DFT-LDA gives cubic NbV3C4 (Pm-3m, no. 221) an atomic volume of 9.2 Å^3/atom.